Calculations on NaYCl4 (Imma) with HSE06 hybrid DFT yield a computed energy gap of 5.66 eV. Calculations on Ca3Bi2 (R-3c) with HSE06 hybrid DFT yield a computed energy gap of 1.24 eV.